| Crystal | Symmetry | Case | Method | Remark | Result |
|---|---|---|---|---|---|
| alpha-quartz O₂Si | - | (Mg_Si + C_O) complex, charge 0, C1 symmetry, local vibrational mode: the only one, mainly a stretch of O-C | r2SCAN meta-GGA | its lab check passed, but had no case like this; the ground state's spin is unsure; may lie within the host's longitudinal optical band | vibrational frequency in the harmonic approximation 1287 1/cm; harmonic frequency with ¹³C substituted for ¹²C at the defect C atom 1259 1/cm; harmonic vibrational frequency with ¹⁸O substituted for ¹⁶O at an O site 1.37 Å from the defect C atom 1265 1/cm |
| β-N₄Si₃ | - | (Hᵢ + Ge_Si) complex, charge +1, C1 symmetry, local vibrational mode: the 2nd highest of 4, a bend or wag of H across its bond to N | HSE06 at r2SCAN's lattice | - | vibrational frequency in the harmonic approximation 1401 1/cm |
| hydroxylated (-111)-oriented monoclinic HfO₂ surface with 2.3 × 10¹⁴ terminal and 2.3 × 10¹⁴ bridging OH per cm² | - | band of the bend of OH bonded to two Hf (the lower in wavenumber of 2 such; 3 modes per cell) at the reacting site before the step O-H* + HfI4 → O-HfI3* + HI, 1.3 nm² supercell | rev-vdW-DF2 | such values missed their lab check in r2SCAN+rVV10 | intensity-weighted ⟨ν̃_harm⟩ 948 1/cm |
| clean, 2×1-reconstructed (001) face of silicon | - | band of the Sb-H stretch of SbH2 bonded to Si (the higher in wavenumber of 2 such; one mode per cell) at the reacting site after the step SbH3(g) → SbH2* + H* (at the two atoms of one dimer (bare Si and bare Si)), 2.4 nm² supercell | DFT (PBEsol) | the product may have lower forms | vibrational frequency in the harmonic approximation 1838 1/cm |
| alpha-Al2O3 | R-3c | N on O's site, charge -1, C2 symmetry, local vibrational mode: the only one | r2SCAN meta-GGA | its lab check passed, but had no case like this | vibrational frequency in the harmonic approximation 950 1/cm; harmonic vibrational frequency with the defect's ¹⁴N replaced by ¹⁵N 927 1/cm |
| otherwise H-covered Ge(001)-2×1 | - | band of the bend of GeH bonded to two Ge (the lower in wavenumber of 2 such; one mode per cell) at the reacting site after the step GeH3* → GeH* + H2(g) (at the two atoms of one dimer (Ge-GeH3 and Ge-H)), 2.6 nm² cell | DFT (PBEsol) | the product may have lower forms | vibrational frequency in the harmonic approximation 448 1/cm |